Computed values

According to ωB97M-V//ωB97X-D3(BJ), the gas-phase reaction In(CH3)Cl2 + HCl → InCl3 + CH4 has an enthalpy change of the reaction at 298 K of -101.2 kJ/mol, a Gibbs free energy change for the reaction at 100 °C and 1 bar of -92.9 kJ/mol, a Gibbs free energy change for the reaction at 200 °C and 1 bar of -90.7 kJ/mol, a Gibbs free energy change for the reaction at 300 °C and 1 bar of -88.4 kJ/mol and a Gibbs free energy change for the reaction at 400 °C and 1 bar of -85.9 kJ/mol.
At the r2SCAN-D4//ωB97X-D3(BJ) level, the gas-phase ligand exchange Co(Me-amd)2 + AlH3 → CoH(Me-amd) + AlH2(Me-amd) (Me-amd: N,N'-dimethylacetamidinate) (remark: not checked against measurements) shows an enthalpy change of the reaction at 298 K of -58.6 kJ/mol.
At the CCSD(T)//ωB97X-D3(BJ) level, the gas-phase ligand exchange Si(CH2CH3)(CH3)3 + Zn(C2H5)2 → Si(CH2CH3)2(CH3)2 + Zn(C2H5)(CH3) (remark: not checked against measurements) shows an enthalpy change of the reaction at 298 K of -8.5 kJ/mol.
According to r2SCAN-D4//ωB97X-D3(BJ), the gas-phase protolysis Al(CH3CH(CH3)O)(CH3)2 + HI → Al(CH3CH(CH3)O)(CH3)I + CH4 has an enthalpy change of the reaction at 298 K of -159.1 kJ/mol.
At the PBE0-D3(BJ)//ωB97X-D3(BJ) level, the metathesis reaction ReCl5 + AlH(CH3)2 → ReHCl4 + Al(CH3)2Cl in the gas phase (remark: not checked against measurements; strong spin-orbit coupling is left out) shows an enthalpy change of the reaction at 298 K of -109.5 kJ/mol.
According to PBE0-D3(BJ)//ωB97X-D3(BJ), the metathesis reaction SiHCl2CH2CH3 + Zn(C2H5)2 → SiCl2(CH2CH3)2 + ZnH(C2H5) in the gas phase (remark: not checked against measurements) has an enthalpy change of the reaction at 298 K of -42.7 kJ/mol.
According to PBE0-D3(BJ)//ωB97X-D3(BJ), the gas-phase reaction TaI5 + PH3 → Ta(PH2)I4 + HI (remark: the same calculation in ωB97M-V missed its lab check on transition metals' reaction enthalpies) has an enthalpy change of the reaction at 298 K of 61.0 kJ/mol.
According to ωB97M-V//ωB97X-D3(BJ), the gas-phase ligand exchange MoH(O)2Br + SiH4 → MoH2(O)2 + SiH3Br (remark: not checked against measurements) has an enthalpy change of the reaction at 298 K of 65.0 kJ/mol, a Gibbs free energy change for the reaction at 100 °C and 1 bar of 62.6 kJ/mol, a Gibbs free energy change for the reaction at 200 °C and 1 bar of 61.9 kJ/mol, a Gibbs free energy change for the reaction at 300 °C and 1 bar of 61.2 kJ/mol and a Gibbs free energy change for the reaction at 400 °C and 1 bar of 60.5 kJ/mol.
According to PW6B95-D3(BJ)//ωB97X-D3(BJ), the gas-phase reaction MoOCl3 + (CH3)3CNH2 → MoO((CH3)3CNH)Cl2 + HCl (remark: the same calculation in ωB97M-V missed its lab check on transition metals' reaction enthalpies) has an enthalpy change of the reaction at 298 K of 3.3 kJ/mol.
At the PBE0-D3(BJ)//ωB97X-D3(BJ) level, the gas-phase protolysis HfH3I + H2 → HfH4 + HI (remark: the same calculation in ωB97M-V missed its lab check on transition metals' reaction enthalpies) shows an enthalpy change of the reaction at 298 K of 191.5 kJ/mol.
At the PW6B95-D3(BJ)//ωB97X-D3(BJ) level, the vapor-phase conversion of MoI4 into MoHI5 via HI oxidative addition (remark: the same calculation in ωB97M-V missed its lab check on transition metals' reaction enthalpies) shows an enthalpy change of the reaction at 298 K of 77.8 kJ/mol.
At the PBE0-D3(BJ)//ωB97X-D3(BJ) level, the gas-phase oxidative addition Rh(Me-amd)(CO)2 + H2O → RhH(Me-amd)(OH)(CO)2 (Me-amd: N,N'-dimethylacetamidinate) (remark: the same calculation in ωB97M-V missed its lab check on transition metals' reaction enthalpies; a species has a lower, rearranged form) shows an enthalpy change of the reaction at 298 K of 97.3 kJ/mol.
According to PW6B95-D3(BJ)//ωB97X-D3(BJ), the bimolecular gas-phase abstraction step NH2 + IrH(CO)4 → NH3 + Ir(CO)4 (remark: the same calculation in ωB97M-V missed its lab check on transition metals' reaction enthalpies; strong spin-orbit coupling is left out) has an enthalpy change of the reaction at 298 K of -150.7 kJ/mol.
According to PW6B95-D3(BJ)//ωB97X-D3(BJ), the gas-phase protolysis Mo(CH2CHCH2)4 + HCl → Mo(CH2CHCH2)3Cl + CH3CHCH2 (remark: the same calculation in ωB97M-V missed its lab check on transition metals' reaction enthalpies) has an enthalpy change of the reaction at 298 K of -58.2 kJ/mol.
According to CCSD(T)//ωB97X-D3(BJ), the metathesis reaction RhF6 + BCl3 → RhClF5 + BCl2F in the gas phase (remark: not checked against measurements) has an enthalpy change of the reaction at 298 K of -104.1 kJ/mol.
At the ωB97M-V//ωB97X-D3(BJ) level, the gas-phase reaction MoF6 + Si(NH2)4 → Mo(NHSi(NH2)3)F5 + HF (second reactant: a molecular model of an amino group; surface modeled: silicon nitride) (remark: not checked against measurements; the new group bends back onto the metal, which a surface may not allow) shows an enthalpy change of the reaction at 298 K of 2.4 kJ/mol, a Gibbs free energy change for the reaction at 100 °C and 1 bar of 14.3 kJ/mol, a Gibbs free energy change for the reaction at 200 °C and 1 bar of 17.8 kJ/mol, a Gibbs free energy change for the reaction at 300 °C and 1 bar of 21.3 kJ/mol and a Gibbs free energy change for the reaction at 400 °C and 1 bar of 24.8 kJ/mol.
At the PBE0-D3(BJ)//ωB97X-D3(BJ) level, the gas-phase abstraction Al(N(CH3)2)3 + CH3 → Al(CH3NCH2)(N(CH3)2)2 + CH4 shows an enthalpy change of the reaction at 298 K of -62.1 kJ/mol.
At the r2SCAN-D4//ωB97X-D3(BJ) level, the metathesis reaction SiH(OCH3)3 + AlH3 → SiH2(OCH3)2 + AlH2(CH3O) in the gas phase (remark: not checked against measurements) shows an enthalpy change of the reaction at 298 K of -20.0 kJ/mol.
At the PW6B95-D3(BJ)//ωB97X-D3(BJ) level, the gas-phase silylation TaH3Cp2 + Si2H6 → TaH2(SiH3)Cp2 + SiH4 (remark: not checked against measurements) shows an enthalpy change of the reaction at 298 K of -45.0 kJ/mol.
At the PW6B95-D3(BJ)//ωB97X-D3(BJ) level, the metathesis reaction Ta(CH3)4Cl + Al(CH3)3 → Ta(CH3)5 + Al(CH3)2Cl in the gas phase (remark: not checked against measurements) shows an enthalpy change of the reaction at 298 K of 15.5 kJ/mol.
According to PBE0-D3(BJ)//ωB97X-D3(BJ), the gas-phase ligand exchange SiHCl3 + Ga(CH3)3 → SiHCl2CH3 + Ga(CH3)2Cl (remark: not checked against measurements) has an enthalpy change of the reaction at 298 K of -73.4 kJ/mol.
According to r2SCAN-D4//ωB97X-D3(BJ), the gas-phase oxidative addition Mo(C6H6)(CO)2 + CH4 → MoH(C6H6)(CH3)(CO)2 (remark: the same calculation in ωB97M-V missed its lab check on transition metals' reaction enthalpies; the path may end in a higher isomer of the product) has an enthalpy change of the reaction at 298 K of -12.9 kJ/mol.
According to PBE0-D3(BJ)//ωB97X-D3(BJ), the gas-phase oxidative addition WCp2 + Cl2 → WCp2Cl2 (remark: the same calculation in ωB97M-V missed its lab check on transition metals' reaction enthalpies; strong spin-orbit coupling is left out) has an enthalpy change of the reaction at 298 K of -442.4 kJ/mol.
According to ωB97M-V//ωB97X-D3(BJ), the gas-phase reaction Hf(N(CH3)2)4 + C6H5OH → Hf(OC6H5)(N(CH3)2)3 + HN(CH3)2 (second reactant: a molecular model of a phenolic hydroxyl; surface modeled: an oxidised carbon mask, or a resist) (remark: not checked against measurements) has an enthalpy change of the reaction at 298 K of -79.8 kJ/mol, a Gibbs free energy change for the reaction at 100 °C and 1 bar of -77.4 kJ/mol, a Gibbs free energy change for the reaction at 200 °C and 1 bar of -76.4 kJ/mol, a Gibbs free energy change for the reaction at 300 °C and 1 bar of -75.2 kJ/mol and a Gibbs free energy change for the reaction at 400 °C and 1 bar of -74.0 kJ/mol.
At the PW6B95-D3(BJ)//ωB97X-D3(BJ) level, the gas-phase protolysis RhCp(CO)2 + CH3CH2OH → Rh(CH3CH2O)(CO)2 + CpH (remark: the same calculation in ωB97M-V missed its lab check on transition metals' reaction enthalpies) shows an enthalpy change of the reaction at 298 K of 151.6 kJ/mol.
At the PBE0-D3(BJ)//ωB97X-D3(BJ) level, the gas-phase conversion of Nb(N(CH3)2)5 to Nb(N(CH3)2)4(SiH3) by Si2H6 with elimination of SiH3N(CH3)2 (remark: not checked against measurements) shows an enthalpy change of the reaction at 298 K of 2.7 kJ/mol.
According to PW6B95-D3(BJ)//ωB97X-D3(BJ), the gas-phase abstraction Rh(EtCp)(CO)2 + CH3 → Rh(cyclo[C(CH2CH2)CHCHCHCH])(CO)2 + CH4 (remark: the same calculation in ωB97M-V missed its lab check on transition metals' reaction enthalpies) has an enthalpy change of the reaction at 298 K of -18.6 kJ/mol.
According to ωB97M-V//ωB97X-D3(BJ), the gas-phase ligand exchange MoO2Cl2 + SiF4 → MoO2ClF + SiClF3 (remark: not checked against measurements) has an enthalpy change of the reaction at 298 K of 52.1 kJ/mol, a Gibbs free energy change for the reaction at 100 °C and 1 bar of 45.2 kJ/mol, a Gibbs free energy change for the reaction at 200 °C and 1 bar of 43.2 kJ/mol, a Gibbs free energy change for the reaction at 300 °C and 1 bar of 41.2 kJ/mol and a Gibbs free energy change for the reaction at 400 °C and 1 bar of 39.2 kJ/mol.
According to PW6B95-D3(BJ)//ωB97X-D3(BJ), the gas-phase abstraction Sc(MeCp)3 + CH3 → Sc(cyclo[C(CH2)CHCHCHCH])(MeCp)2 + CH4 (remark: the same calculation in ωB97M-V missed its lab check on transition metals' reaction enthalpies) has an enthalpy change of the reaction at 298 K of -93.1 kJ/mol.
According to ωB97M-V//ωB97X-D3(BJ), the gas-phase reaction HfCp2Cl2 + cyclo[OSiH2OSiH2OSiH2] → Hf(OSiH2OSiH2OSiH2(cyclo[CHCHCHCHCH]))CpCl2 (second reactant: a molecular model of a siloxane ring of three Si; surface modeled: silica) (remark: not checked against measurements) has an enthalpy change of the reaction at 298 K of 38.0 kJ/mol, a Gibbs free energy change for the reaction at 100 °C and 1 bar of 92.7 kJ/mol, a Gibbs free energy change for the reaction at 200 °C and 1 bar of 109.4 kJ/mol, a Gibbs free energy change for the reaction at 300 °C and 1 bar of 126.1 kJ/mol and a Gibbs free energy change for the reaction at 400 °C and 1 bar of 143.0 kJ/mol.
At the PW6B95-D3(BJ)//ωB97X-D3(BJ) level, the gas-phase ligand exchange Ru(EtCp)(dmpd) + AlCl3 → Ru(dmpd)Cl + Al(EtCp)Cl2 (dmpd: 2,4-dimethylpentadienyl) (remark: not checked against measurements) shows an enthalpy change of the reaction at 298 K of 183.0 kJ/mol.